First-principles data

Task: estimate the r²SCAN+rVV10 result for orthorhombic Y₅AsSe₄ in Immm.
Answer: magnetic moment per atom 0.00 μB per atom

Q: What does HSE06 give for orthorhombic Hg₂CdS₃ in Imm2?
A: The magnetic moment per atom is 0.00 μB per atom.

Q: What does r²SCAN+rVV10 give for chalcopyrite GaAlAs₂?
A: The magnetic moment per atom is 0.00 μB per atom.

Task: estimate the HSE06 result for monoclinic K₃AlO₃ in C2/m.
Answer: magnetic moment per atom 0.00 μB per atom